First-principles data

| Crystal | System | Functional | Average length of the bonds formed by Hf within a ferroelectric domain [Å] | Hf mean bond length (domain wall) [Å] | d_mean(Hf) at the domain-wall-motion transition state [Å] |
|---|---|---|---|---|---|
| (010) 180° domain wall in orthorhombic Pca21 HfO2 | biaxially strained by +1% in the plane normal to the polar axis, with the tetragonal pattern kept and the polar layers offset by half a cell | r²SCAN+rVV10 | 2.153 | 2.189 | 2.136 |